DFT results

HSE06@PBE gives a two-dimensional (2D) nanosheet of Bi₅SbSeTe₈ an electron affinity χ of 4.36 eV.

DFT (PBE) gives a sheet of Si3C5 (+1.6% biaxial strain in its plane) (remark: doubtful) an electron affinity χ of 4.06 eV.

r2SCAN meta-GGA gives a two-dimensional (2D) nanosheet of GeSb₂Se₂Te₂ (remark: doubtful) an electron affinity χ of 4.88 eV.

DFT (PBEsol) predicts that a two-dimensional (2D) nanosheet of VCrCl₆ (uniaxially strained in-plane by -0.5%, normal to a shortest lattice vector) has an electron affinity χ of 5.77 eV.

DFT (PBE) predicts that a two-dimensional (2D) nanosheet of AgP₂BiS₆ (remark: doubtful) has an electron affinity χ of 4.18 eV.

HSEsol gives a two-dimensional (2D) nanosheet of GeSb₂Te₄ (remark: doubtful) an electron affinity χ of 4.89 eV.

DFT (PBE) predicts that a sheet of Ge3SnO4 (remark: doubtful) has an electron affinity χ of 2.63 eV.

MS2 predicts that a sheet of InGaS2 (-1.5% uniaxial strain in its plane, at right angles to a shortest lattice vector) (remark: doubtful) has an electron affinity χ of 3.89 eV.

PBEsol+D3 gives a two-dimensional (2D) nanosheet of NaBiCl₄ an electron affinity χ of 4.67 eV.

HSE06@PBE predicts that a two-dimensional (2D) nanosheet of MoTe₂ has an electron affinity χ of 3.40 eV.

revTPSS predicts that a sheet of As4P3Br3 (remark: doubtful) has an electron affinity χ of 4.51 eV.

r2SCAN+rVV10 gives a sheet of WTe2 an electron affinity χ of 3.72 eV.

DFT-LDA gives a two-dimensional (2D) nanosheet of Sb₂Se₂Te (remark: doubtful) an electron affinity χ of 4.82 eV.

r2SCAN meta-GGA predicts that a two-dimensional (2D) nanosheet of ZrTiSn₂S₈ (in-plane εxx = εyy = +0.75%) has an electron affinity χ of 5.79 eV.

DFT (PBE) gives a two-dimensional (2D) nanosheet of WMoSeS₂Te (uniaxially strained by +1.6% along a shortest lattice vector, transverse dimensions unchanged) (remark: doubtful) an electron affinity χ of 4.39 eV.

revPBE gives a two-dimensional (2D) nanosheet of ordered W₀.₅Mo₀.₅S₂ (in-plane εxx = εyy = +1.5%) an electron affinity χ of 4.11 eV.

DFT (PBEsol) predicts that a sheet of ScAlO3 (remark: doubtful) has an electron affinity χ of 5.71 eV.

rSCAN gives a two-dimensional (2D) nanosheet of CdBiSbTe₄ an electron affinity χ of 4.47 eV.

DFT (PBE) predicts that a two-dimensional (2D) nanosheet of TiMo₃S₆Se₂ (in-plane εxx = εyy = +1%) (remark: doubtful) has an electron affinity χ of 5.78 eV.

DFT (PBEsol) gives a sheet of WMoTe4 (+0.8% biaxial strain in its plane) an electron affinity χ of 3.76 eV.

DFT (PBEsol) gives a two-dimensional (2D) nanosheet of ordered GaTe₀.₅Se₀.₅ (in-plane εxx = εyy = +2%) (remark: doubtful) an electron affinity χ of 4.45 eV.

PBE+SOC predicts that a two-dimensional (2D) nanosheet of WMo₃SSe₇ (in-plane εxx = εyy = -2%) (remark: doubtful) has an electron affinity χ of 3.81 eV.

DFT-LDA gives a sheet of Pt3S3Te2Se (remark: doubtful) an electron affinity χ of 4.15 eV.

DFT (PBEsol) gives a two-dimensional (2D) nanosheet of HfPtS₂Te₂ (+3% in-plane uniaxial strain perpendicular to the shortest lattice vector, other dimensions fixed) (remark: doubtful) an electron affinity χ of 3.87 eV.